Calculated properties

cubic Al4FeZnO8 (space group F-43m, No. 216) was studied in r2SCAN+U, where its mass per unit volume equals 4.43 g/cm3 and its E_compound − E_competing phases equals 2 meV per atom.
Within DFT (r2SCAN), hexagonal PtNa2Ge3 (space group P63/mmc, No. 194) is found to have a mass per unit volume of 7.03 g/cm3, an E_compound − E_competing phases of 20 meV per atom, an E_coh per atom of 3.56 eV per atom and a density of states at the Fermi level of 0.24 per eV per atom.
Within r2SCAN+U, K2Ni2O3 (space group P21/c) is found to have a mass per unit volume of 3.94 g/cm3 and an E_compound − E_competing phases of 113 meV per atom.
Within DFT (r2SCAN), MnFeCo2 (space group Fm-3m) is found to have a mass per unit volume of 8.27 g/cm3, an E_compound − E_competing phases of 19 meV per atom, an E_coh per atom of 4.52 eV per atom and a density of states at the Fermi level of 0.38 per eV per atom.
trigonal Mn5Zn6Ge3N14 (space group P3, No. 143) was studied in DFT (r2SCAN), where its mass per unit volume equals 5.61 g/cm3, its E_compound − E_competing phases equals 119 meV per atom and its E_coh per atom equals 3.94 eV per atom.
Within DFT (r2SCAN), trigonal Zr3Sc4Ge2N10 (space group P-3m1, No. 164) is found to have a mass per unit volume of 5.46 g/cm3, an E_compound − E_competing phases of 51 meV per atom, an E_coh per atom of 6.25 eV per atom and a density of states at the Fermi level of 0.14 per eV per atom.
tetragonal YO (space group P4/nmm, No. 129) was studied in DFT (r2SCAN), where its mass per unit volume equals 6.29 g/cm3, its E_coh per atom equals 6.48 eV per atom and its density of states at the Fermi level equals 0.346 per eV per atom.
rhombohedral YTlTe2 (space group R-3m, No. 166) was studied in r2SCAN+rVV10, where its mass per unit volume equals 6.65 g/cm3, its E_compound − E_competing phases equals -54 meV per atom and its E_coh per atom equals 4.15 eV per atom. Experiment gives it a density of 6.49 g/cm³ (α-NaFeO2 type, X-ray density).
orthorhombic PdTlF5 (space group P212121, No. 19) was studied in DFT (r2SCAN), where its mass per unit volume equals 6.19 g/cm3, its E_compound − E_competing phases equals 73 meV per atom and its E_coh per atom equals 3.19 eV per atom.
trigonal Sc2SCl2 (space group P-31m, No. 162) was studied in DFT (r2SCAN), where its mass per unit volume equals 2.98 g/cm3, its E_coh per atom equals 4.94 eV per atom and its density of states at the Fermi level equals 0.256 per eV per atom.
Within r2SCAN+U, NaVO2 (space group R-3m) is found to have a mass per unit volume of 4.21 g/cm3 and an E_compound − E_competing phases of -51 meV per atom.
orthorhombic Be12Pt3HfLi2 (space group Imm2, No. 44) was studied in DFT-PBEsol, where its mass per unit volume equals 8.29 g/cm3 and its E_compound − E_competing phases equals -39 meV per atom.